Simulation summary

DFT (LDA) gives Ag2InGaTe4 (Fmm2) (+3.6% axial strain along [010] at fixed cross-section) a mean distance to the nearest neighbour of 2.699 Å, a shortest distance from In to its first shell of neighbours of 2.831 Å and a longest distance from In to its first shell of neighbours of 2.858 Å.